We ran LAK ΔSCF on r2SCAN geometries on an In atom (neighbours O at 2.05, 2.07, 2.14, 2.24, 2.33 and 2.60 Å; nearest metal Zn at 2.98 Å) in amorphous 1:3:6 indium-gallium-zinc oxide (defect-free, quenched sample 5) (remark: not checked against measurements; a learned potential made the glass) and found that its In 3d binding energy relative to the average for indium in the defect-free film is 0.43 eV. When a Sn<sub>Si</sub> center in zircon (ZrSiO<sub>4</sub>) is calculated with r2SCAN with HSE06 band edges (remark: such peaks were too low in GaN), the luminescence band maximum for radiative capture of a hole by the defect with charge -2 is 3.60 eV. We ran TASK on r2SCAN+rVV10 geometries on 2H-WSe<sub>2</sub> (space group P63/mmc) with Tc replacing 4.17% of the W atoms (6.7×10²⁰ cm⁻³) (bulk layered crystal, periodic array of neutral dopants, at the undoped r2SCAN+rVV10 lattice, site symmetry mm2, no spin-orbit coupling) (remark: not checked against measurements; another form is close in energy, and other methods may prefer it) and found that its band-center energy of the second-lowest Tc d level in the majority-spin conduction band, referenced to the VBM is 2.15 eV, its minimum energy of the second-lowest majority-spin Tc d band within the conduction band, measured from the valence-band edge is 1.97 eV, its highest energy of the second majority-spin Tc d-like level from the bottom in the conduction band above the top of the valence band is 2.38 eV, its occupation of the second-lowest resonant Tc d level in the conduction band, spin-majority channel is 0.0 % and its Tc-projected weight of the second-lowest majority-spin Tc d level within the conduction band is 38 %. When the vapor-phase ligand metathesis of B(CH<sub>2</sub>CH<sub>3</sub>)(CH<sub>3</sub>)<sub>2</sub> with Zn(C<sub>2</sub>H<sub>5</sub>)<sub>2</sub> giving B(CH<sub>2</sub>CH<sub>3</sub>)<sub>2</sub>(CH<sub>3</sub>) and Zn(C<sub>2</sub>H<sub>5</sub>)(CH<sub>3</sub>) is calculated with ωB97X-D3(BJ), the interatomic distance R(B-C) of the newly created bond in the first product is 1.58 Å, the MBO of the newly formed B–C bond in product 1 is 1.12, the Hirshfeld partial charge on the B atom of the first product is 0.19 e, the length of the newly formed Zn–C bond in the second product is 1.94 Å, the BO_Mayer(Zn–C) of the new bond in product 2 is 1.01 and the q<sub>Hirshfeld</sub>(Zn) in product 2 is 0.48 e. When an O atom (bonded to 1 In and 2 Ga; 3.56 Å from the defect) at an O vacancy (charge +2; the missing O was bonded to 3 Ga; nearest metals Ga at 2.1 Å, Ga at 2.4 Å, Ga at 3.0 Å, Ga at 3.1 Å and Ga at 3.6 Å) in indium gallium oxide (amorphous, 1 In per 5 Ga) is calculated with HSE06 on r2SCAN geometries (remark: such values missed their lab check; a learned potential made the glass; includes a lasting rearrangement of the glass; the sign means little, as η is near 1), the ¹⁷O C_Q is -4.84 MHz. We ran DFT-HSE06 on a near-interface V_Ga for SiO<sub>2</sub> on polar-face GaN (5.9 Å into the GaN from interface 1, the Ga face, (0001), of GaN against SiO2, at a site bonded to 4 N) (remark: one site in one model; a metastable level; the defect moves or rebonds away from this site; not converged with the cell's size; an unsure charge correction; this method missed its lab check) and found that its (+3/0) charge transition level above the VBM of GaN is 0.86 eV. When the gas-phase dissociative ionization e⁻ + Cr(CO)4(OH2) → Cr(CO)3(OH2)⁺ + CO + 2 e⁻ is calculated with r2SCAN-D4//ωB97X-D3(BJ) (remark: not checked against measurements; a ground state's spin is unsure), the thermodynamic threshold energy at 0 K is 8.63 eV. We ran optB88-vdW//rev-vdW-DF2 on HCOOH(a) → HCOO(a) + H(a) on Ru(0001) precovered with 2.9 trimethylenemethane/nm² (1.02 nm² cell, tmm: trimethylenemethane) (remark: not checked against measurements) and found that its energy change of the surface reaction, each species adsorbed on its own is -0.95 eV. We ran LDA on r2SCAN+rVV10 geometries on the 180° domain wall on the (21-30) plane in wurtzite CuBr (an IDB* with a kink every 2½ cells, whose step moves those kinks, at -3% biaxial strain across the polar axis) (remark: not checked against measurements; the cell's two walls may interact; the functionals may have ended in unlike forms of the wall; a lower form on the path isn't counted) and found that its E<sub>DW</sub> is -5.7 mJ/m². We ran r2SCAN with semicore states on an In atom (bonded to 6 O at 2.06 to 2.48 Å) in amorphous 10:1:1 indium-gallium-zinc oxide (defect-free, quenched sample 6) (remark: such values missed their lab check, which had only other elements; a learned potential made the glass) and found that its C_Q (e²qQ/h) of ¹¹⁵In is 354 MHz. When the band of the antisymmetric Mo-Cl stretch of Cl bonded to Mo (one mode per cell) at the reacting site before the step O-MoCl4* + BEt3 → O-MoEtCl3* + BEt2Cl (earlier: MoCl5 binds at O-H and loses Cl as HCl) on α-cristobalite SiO2(101) with 4.9 single silanols per nm² (1.6 nm² cell) is calculated with rev-vdW-DF2, the average interatomic distance in the bonds that stretch is 2.254 Å. When an O vacancy (2.0 Å into the amorphous SiO2 from the electrode's outer plane; nearest its centre are Si at 1.1 Å, Ti at 1.9 Å and O at 2.2 Å) in a stack of MIM capacitor with TiN(001) electrodes, amorphous HfO<sub>2</sub> and amorphous SiO<sub>2</sub> dielectrics and 1.7 added O per nm² is calculated with PBEsol on r2SCAN geometries (remark: atoms' shifts narrowly missed their lab check; one small model of the interface; the stack has a lower, rebuilt form), the initial-state Ti 2p XPS shift produced by the defect at a single atomic site 3.4 Å from its center is -0.03 eV, the initial-state Si 2p XPS shift produced by the defect at a single atomic site 3.6 Å from its center is -0.23 eV and the initial-state Ti 2p XPS shift produced by the defect at a single atomic site 3.6 Å from its center is 0.04 eV. We ran r2SCAN with HSE06 band edges + a polaron self-interaction correction on a K<sub>Al</sub> center in cubic ordered In<sub>0.25</sub>Al<sub>0.75</sub>As (space group P-43m) (an ordered alloy) and found that its ZPL energy for electron capture by the -1 charge state is 0.92 eV, its relaxation energy for electron capture in charge state -1 is 0.20 eV, its mean phonon energy ħω for electron capture at q = -1 is 34 meV, its lower bound on the electron–phonon coupling strength (Huang–Rhys S) for electron capture at defect charge -1 is 5.9, its classical electron capture barrier ΔE<sub>b</sub> (initial charge -1) is 0.63 eV and its 300 K emission peak width (FWHM) for capture of a CBM electron by the -1 charge state is 0.26 eV. We ran DFT-HSE06 on the F<sub>O</sub>–F<sub>i</sub> complex in monoclinic ZnGaInO<sub>4</sub> (space group P2/m) (with its cations ordered, on the O site with 2 Ga + 2 Zn neighbours at a mean 1.99 Å, net spin 1 μB at charge +1 and 0 μB at charge 0) (remark: from an extrapolated curve; such barriers missed their lab check, and real ones can be far lower) and found that its activation barrier for capture of an electron at charge +1, Marcus model is 0.29 eV, its E<sub>b</sub>,p (classical, CC diagram, q = 0 before capture) is 0.09 eV and its E<sub>b</sub> (Marcus), hole capture, q = 0 is 0.12 eV. We ran G0W0@ωB97X-D3(BJ)//ωB97X-D3(BJ) on gaseous Ga(C5Me5)Me (name: methyl(pentamethylcyclopentadienyl)gallium) (remark: not checked against measurements) and found that its electron binding energy of occupied level 7, numbered downward from the highest with degenerate levels taken together is 11.6 eV, its electron binding energy of occupied level 8, numbered downward from the highest with degenerate levels taken together is 12.4 eV, its electron binding energy of occupied level 9, numbered downward from the highest with degenerate levels taken together is 12.8 eV, its electron binding energy of occupied level 10, numbered downward from the highest with degenerate levels taken together is 13.2 eV, its electron binding energy of occupied level 11, numbered downward from the highest with degenerate levels taken together is 13.5 eV and its electron binding energy of occupied level 12, numbered downward from the highest with degenerate levels taken together is 13.8 eV. When monoclinic (P21/c) HfO2 with Y on 6.25% of the cation sites and compensating vacancies on 1.56% of the O sites, with the dopants filling adjacent cation planes in turn, normal to the polar phase's b axis (stress-free, Hf30Y2O63 cell) is calculated with r2SCAN+rVV10 (remark: not checked against measurements), the Hill average of the bulk modulus, K<sub>H</sub> is 188 GPa and the shear modulus G (VRH) is 98 GPa. We ran LC-ωPBE-D3(BJ)/SMD//B3LYP-D4 on the reaction in water of the HF<sub>2</sub>⁻ anion with the silicon nitride model compound Si(OH)<sub>3</sub>-NHSiH<sub>3</sub> to break the Si–N bond (2 further explicit waters, etchant at 1 mol/L, an alternative to the lowest path found, associative path) (remark: this method missed its lab check; ωB97M-V's Si-N barriers are far below those from measured etch rates) and found that its Gibbs free energy barrier at 25 °C (largest rise from the reactants or any preceding minimum) is 63.5 kJ mol⁻¹. When Ti on Hf's site next to interstitial H in HfO2 (space group Pca21) (charge -3, spin 1, about C1 symmetry, nucleus: O with 2 Hf at 1.99 to 2.06 Å and 1 Ti at 2.21 Å, 2.21 Å from the atom with the most spin) is calculated with r2SCAN on HSE06 geometries (remark: the electron may be partly the host's own; in a test radical the isotropic part was over 25% off the all-electron value), the ¹⁷O isotropic hyperfine coupling constant is -0.50 MHz and the electron–nuclear dipolar coupling constant T for ¹⁷O (A∥ = A<sub>iso</sub> + 2T) is -0.67 MHz. We ran DFT-r2SCAN on diffusion of the pair of substitutional Cl and a vacancy on Al sites along the coincidence interface of Al3Sc(111) with Ta-terminated WC-type TaN(0001) (matched at 1:4 surface cells, rotated by 0°, TaN strained by -1.6% and -1.6%) (remark: this method missed its lab check; an idealized interface) and found that its point-defect segregation energy from bulk Al<sub>3</sub>Sc (negative if exothermic) is 0.03 eV. When La on Al's site next to Zr on Al's site in α-Al2O3 (space group R-3c) (charge -1, spin 1, about C1 symmetry, nucleus: La with 8 O at 2.16 to 3.06 Å, part of the defect, 2.79 Å from the atom with the most spin) is calculated with DD-PBE0 on HSE06 geometries (remark: hardly checked against measurements for such a metal; the orbital term is left out, and may be large; the isotropic part lacks core polarization), the ¹³⁹La Fermi contact hyperfine coupling is 41.6 MHz and the anisotropic HF constant b of ¹³⁹La (defined by A∥ = a + 2b) is 12.7 MHz. We ran ωB97X-D3(BJ) on the transition state for gas-phase ligand exchange between MoOCl<sub>3</sub> and Zn(C<sub>2</sub>H<sub>5</sub>)<sub>2</sub> to give MoO(C<sub>2</sub>H<sub>5</sub>)Cl<sub>2</sub> and Zn(C<sub>2</sub>H<sub>5</sub>)Cl (doublet path) and found that its bond-forming Zn···Cl distance is 3.14 Å and its MBO of the forming Zn–Cl bond is 0.04. We ran r2SCAN on r2SCAN+rVV10 geometries on an O atom (in C6H5CoO; bonded to C, and to Cu of the surface) of the adsorbed product of the step CoCp(CO)2 → Co(C5H5)(CO)* + CO* on adsorbate-free Cu (100) facet (coverage 0.99 per nm²) (remark: the product may have lower forms) and found that its ground-state q<sub>Bader</sub>(O) is -1.18 e, its final-state Bader charge of O, including the core-hole charge is -0.77 e and its ΔN<sub>Bader</sub> of the adsorbate (core-hole state minus ground state, overestimates charge transfer) is 0.80. We ran r2SCAN with a full core hole on an O atom (neighbours Ga at 1.86 Å (which has 4 O), Ga at 1.86 Å (5 O), Zn at 2.21 Å (4 O), Zn at 2.27 Å (5 O); 2.61 Å from the defect) at an O vacancy (charge +2; the missing O was bonded to 2 Ga and 1 Zn; nearest metals Zn at 1.5 Å, Ga at 2.1 Å, Ga at 2.9 Å, Zn at 3.1 Å and Ga at 3.3 Å) in gallium zinc oxide (amorphous, 1 Ga per 1 Zn) (1 eV broadening, energy scale calibrated to ZnO's measured peak) (remark: not checked against measurements; a learned potential made the glass; includes a lasting rearrangement of the glass) and found that its O K-edge XAS peak cross-section (1st of 3 peaks) is 1.24 Mb, its O K-edge absorption cross section at the 2nd of 3 peaks is 0.78 Mb and its oxygen K-edge X-ray absorption cross section at peak 3 of 3 is 0.39 Mb. When surface-bound MoBr<sub>3</sub> on silicon-terminated Mo<sub>5</sub>Si<sub>3</sub>(110) is calculated with detailed balance with unit sticking on rev-vdW-DF2 (remark: this method missed its lab check on binding energies), the log10(k<sub>des</sub>/s⁻¹) at 200 °C is -36.5, the log10(k<sub>des</sub>/s⁻¹) at 300 °C is -26.9 and the log10(k<sub>des</sub>/s⁻¹) at 400 °C is -20.1. We ran LC-ωPBE-D3(BJ)/SMD//B3LYP-D4 with no outer waters on the aqueous conversion of [Sr(C3H3O4)(H2O)6]⁺ (dodecahedral, singlet, ligand bound by 2 carboxyl O, protonated at carboxyl O) to [Sr(C3H3O4)(H2O)5]⁺ (pentagonal bipyramidal, singlet, ligand bound by 2 carboxyl O, protonated at carboxyl O) (balanced by liquid water; ligand, in any protonation state: malonate) (remark: not checked against measurements) and found that its standard Gibbs free energy change at 25 °C is 1.8 kJ mol⁻¹. We ran HSE06 on r2SCAN+rVV10 geometries on an unsupported (001) nanosheet comprising 6 cationic layers of orthorhombic Pca21-ZrO<sub>2</sub> (polar axis c, with 2 × (OH⁻ added on the positive face and H⁺ added on the negative face) per 27 Å² cell, faces named by its polarization as cut) (remark: not checked against measurements; the film left that phase as it relaxed, and what it became depends on the search; rough, as the bare film leaves this phase) and found that its E(products) − E(reactants) per pair of charges put on the faces when the bare slab takes up H<sub>2</sub>O is -1.770 eV. When a C atom (in C6H15InN; bonded to 2 H, N and C) of the adsorbed product of the step O-H* + InMe2(dmp) → O-InMe(dmp)* + CH4 (dmp = 3-dimethylaminopropyl) on hydroxylated wz-ZnO(0001) (5.6 μ-OH nm⁻²) (coverage 0.92 per nm²) is calculated with r2SCAN ΔSCF on r2SCAN+rVV10 geometries (remark: not checked against measurements; the slab has an unscreened polarization field; the product may have lower forms), the core-level C 1s binding-energy shift (relative to C bonded to 2 H, N and C in gaseous InMe2(dmp)) is -2.02 eV, the initial-state part of the C 1s shift (relative to C bonded to 2 H, N and C in gaseous InMe2(dmp)) is -1.03 eV and the final-state (screening) part of the C 1s shift (relative to C bonded to 2 H, N and C in gaseous InMe2(dmp)) is -0.99 eV. When the Be<sub>Ga</sub>–V<sub>O</sub> complex in β-Ga<sub>2</sub>O<sub>3</sub> (space group C2/m) (on the Ga site with 6 O neighbours at a mean 2.00 Å and the O site with 3 Ga neighbours at a mean 1.87 Å, net spin 1 μB at charge 0 and 0 μB at charge -1, in a metastable form at charge 0) is calculated with HISS (remark: one charge is never the lowest (negative U); the host also self-traps holes; such values missed their lab check), the PL FWHM (0 K, hole capture, initial charge -1) is 0.55 eV. We ran harmonic transition-state theory on optB88-vdW//rev-vdW-DF2 on SiH<sub>3</sub>CH<sub>3</sub>* → SiH<sub>2</sub>CH<sub>3</sub>* + H* on the Si-terminated tetragonal MoSi<sub>2</sub>(112) surface with 2.4 (CH<sub>3</sub>)<sub>3</sub>CN/nm² preadsorbed (1.65 nm² cell) (remark: the same calculation in rev-vdW-DF2 missed its lab check on clean surfaces' barriers) and found that its log₁₀ of the forward rate constant k<sub>f</sub> (s⁻¹) at 200 °C is -2.2, its log₁₀ of the forward rate constant k<sub>f</sub> (s⁻¹) at 300 °C is 0.0, its log₁₀ of the forward rate constant k<sub>f</sub> (s⁻¹) at 400 °C is 1.5, its lg(k<sub>rev</sub>/s⁻¹) at 300 °C, site-normalised, unit coverages is -3.1 and its log10 of the probability of reaction per impinging gas molecule at 300 °C, provided the layer does not block it is -11.6. We ran PBEsol on HSE06 geometries on the B<sub>N</sub>–V<sub>N</sub> complex in h-BN (at the measured lattice, charge 0, spin 1/2, about Cs symmetry, nucleus: B with 2 N at 1.43 to 1.44 Å and 1 B at 1.58 Å, 1.58 Å from the atom with the most spin) and found that its isotropic component of the boron-11 hyperfine interaction is -12.9 MHz, its A<sub>dip</sub>(¹¹B) (A∥ = A<sub>iso</sub> + 2A_dip) is 2.31 MHz, its e²qQ/h for ¹¹B is 4.44 MHz and its net spin within the atom's Voronoi cell is 0.049 electrons. We ran HISS on a dangling orbital on arsenic back-bonded to two Ga atoms close to where Al<sub>2</sub>O<sub>3</sub> meets the As-terminated (001) face of GaAs (0.7 Å into the GaAs from interface 1, the upper As-terminated (001) face of GaAs against Al2O3, total charge 0, reaction: among the atoms of As-H + HF, a step that breaks As-H and F-H and forms As-As and H-H) (remark: one path at one site in one model; the start was held apart, and is no minimum; not checked against measurements) and found that its initial-state energy E<sub>IS</sub> referenced to the isolated neutral passivated dangling bond and HF(g) is -0.12 eV. When the hydrogen-containing Σ = 3 (111)[1-10] symmetrical tilt (coherent twin) boundary in face-centred cubic Ir (interstitial, 3.12 solute atoms per nm²) is calculated with LAK + Landauer transport (remark: the same calculation in r2SCAN missed its lab check on pure metals' clean boundaries; the solute hardly binds there; the solute's site lies off the boundary plane; may not be converged), the Δγ<sub>GB</sub> (specific resistance change from the clean GB) is 0.0153 fΩ m², the RA product is 0.115 fΩ m², the average electron reflection coefficient is 17.6 % and the Landauer–Büttiker conductance per unit area is 1.532 ×10¹⁵ S/m².